ωB97M-V/SMD//B3LYP-D4 with no outer waters gives aqueous [Ni(NH3)(H2O)5]²⁺ (octahedral, triplet) a Ni–NH3 Wiberg bond index of 0.25, a lowest Ni–OH2 Wiberg bond index of 0.15 and a max Wiberg BO for Ni–aqua bonds of 0.16.